Simulation summary

Fe₃Ni (R3̄m) was studied in PBEsol+SOC, where its density of states N(E) averaged over approximately EF ± 0.2 eV equals 0.901 states/eV per atom, its largest local magnetic moment (spin contribution) equals 2.555 μB and its magnitude of the largest atomic orbital magnetic moment equals 0.056 μB.
Within GGA-PBEsol, Ca₂Fe₂N₃ (C2/m) is found to have a density of states N(E) averaged over approximately EF ± 0.2 eV of 0.608 states/eV per atom.
PtAl₄Ge (P4/mmm) was studied in HSE06, where its density of states N(E) averaged over approximately EF ± 0.2 eV equals 0.145 states/eV per atom.
Sr₅LaN₄ (C2/m) was studied in GGA-PBEsol (remark: doubtful: the average over energy may be far from the value at the Fermi level itself, and can even change the other way), where its density of states N(E) averaged over approximately EF ± 0.2 eV equals 0.315 states/eV per atom.
Within LDA, KScNb₂O₆ (I4̄2m) is found to have a density of states N(E) averaged over approximately EF ± 0.2 eV of 0.604 states/eV per atom.
Ag₅Al₄ (Immm) ((010)-plane biaxial strain: +2.4%) was studied in GGA-PBEsol, where its density of states N(E) averaged over approximately EF ± 0.2 eV equals 0.347 states/eV per atom, its energy difference ΔE with respect to the unstrained lattice equals 3.811 meV/atom and its average in-plane stress (tensile positive) equals 1.886 GPa.
Within r²SCAN, 1T-ZrTe₂ (uniaxial ε_[112̄0] = +2%, ε⊥ = 0) is found to have a density of states N(E) averaged over approximately EF ± 0.2 eV of 0.203 states/eV per atom and a mean Fermi speed of 3.586 10⁵ m/s.
KScPb₂O₆ (P4/mmm) (pressurized to 6 GPa) was studied in GGA-PBEsol, where its density of states N(E) averaged over approximately EF ± 0.2 eV equals 0.114 states/eV per atom.
Within LDA, W₃Ta₇ (C2/m) is found to have a density of states N(E) averaged over approximately EF ± 0.2 eV of 0.998 states/eV per atom.
MgHf₃N₄ (I4/mmm) (uniaxial ε_[001] = +2.25%, ε⊥ = 0) was studied in mBEEF, where its density of states N(E) averaged over approximately EF ± 0.2 eV equals 0.190 states/eV per atom, its energy difference ΔE with respect to the unstrained lattice equals 8.008 meV/atom and its uniaxial tensile stress (negative in compression) equals 10.28 GPa.
Within optPBE-vdW, MnAg₂ (C2/m) is found to have a density of states N(E) averaged over approximately EF ± 0.2 eV of 0.624 states/eV per atom and a largest local magnetic moment (spin contribution) of 3.856 μB.
rock-salt KS was studied in optB88-vdW, where its density of states N(E) averaged over approximately EF ± 0.2 eV equals 3.599 states/eV per atom, its mean Fermi speed equals 1.116 10⁵ m/s and its total-energy difference E − E_P6̄2m equals 564.1 meV/atom.
ScMnNi₄ (F4̄3m) was studied in r2SCAN+rVV10, where its density of states N(E) averaged over approximately EF ± 0.2 eV equals 0.723 states/eV per atom, its spin polarisation near the Fermi level equals -64.07 % and its largest local magnetic moment (spin contribution) equals 4.009 μB.
HfTaSeTe3 (Pm) was studied in GGA-PBEsol, where its density of states N(E) averaged over approximately EF ± 0.2 eV equals 0.470 states/eV per atom.
Within HSE06, TiRhCoCd (F-43m) is found to have a density of states N(E) averaged over approximately EF ± 0.2 eV of 0.121 states/eV per atom, a Hill shear modulus of 81.50 GPa, a VRH-averaged elastic modulus E of 213.3 GPa, a second-order elastic constant C11 of 279.6 GPa, a second-order elastic constant C12 of 138.6 GPa and a second-order elastic constant C44 of 89.78 GPa.
Within LDA, VRh₃ (Pm3̄m) is found to have a density of states N(E) averaged over approximately EF ± 0.2 eV of 0.587 states/eV per atom, a mean Fermi speed of 4.961 10⁵ m/s, a Hill shear modulus of 183.3 GPa, a VRH-averaged elastic modulus E of 457.8 GPa, a second-order elastic constant C11 of 480.7 GPa and a second-order elastic constant C12 of 214.7 GPa.
Within OFR2, Zr4N (Pm-3m) is found to have a density of states N(E) averaged over approximately EF ± 0.2 eV of 0.814 states/eV per atom.
SnCdS₂ (P3̄m1) (keeping the SnHgS₂ lattice) was studied in GGA-PBEsol, where its density of states N(E) averaged over approximately EF ± 0.2 eV equals 0.197 states/eV per atom, its mean Fermi speed equals 4.216 10⁵ m/s, its Hill shear modulus equals 7.11 GPa, its VRH-averaged elastic modulus E equals 18.99 GPa, its second-order elastic constant C11 equals 74.73 GPa and its second-order elastic constant C12 equals 26.93 GPa.
Within r²SCAN, Al₃MoC₄ (R3̄m) is found to have a density of states N(E) averaged over approximately EF ± 0.2 eV of 0.378 states/eV per atom, a Hill shear modulus of 107.6 GPa, a VRH-averaged elastic modulus E of 279.3 GPa, a second-order elastic constant C11 of 377.8 GPa, a second-order elastic constant C12 of 178.1 GPa and a second-order elastic constant C13 of 128.9 GPa.
Ti2CoNiSi2 (R3m) (+3% biaxial strain in the (0001) plane, other dimensions held) was studied in r2SCAN+rVV10 (remark: doubtful: the average over energy may be far from the value at the Fermi level itself, and can even change the other way), where its density of states N(E) averaged over approximately EF ± 0.2 eV equals 0.671 states/eV per atom.
Within r²SCAN, Ge3Si2C (Cm) (+2% biaxial strain in the (001) plane) is found to have a density of states N(E) averaged over approximately EF ± 0.2 eV of 0.056 states/eV per atom, an energy difference ΔE with respect to the unstrained lattice of 9.113 meV/atom and an average in-plane stress (tensile positive) of 4.115 GPa.
Ag8Al (C2/m) was studied in TM (remark: doubtful), where its density of states N(E) averaged over approximately EF ± 0.2 eV equals 0.247 states/eV per atom.
Sr3Tl (P4/mmm) (on the lattice of Sr3Al) was studied in r2SCAN+D3(BJ) (remark: doubtful), where its density of states N(E) averaged over approximately EF ± 0.2 eV equals 0.905 states/eV per atom and its mean Fermi speed equals 3.785 10⁵ m/s.
Within GGA-PBEsol, FeMn₂Ni (P2/m) (keeping the FePd₂Ni lattice) (remark: doubtful) is found to have a density of states N(E) averaged over approximately EF ± 0.2 eV of 1.769 states/eV per atom and a spin polarisation near the Fermi level of -2.83 %.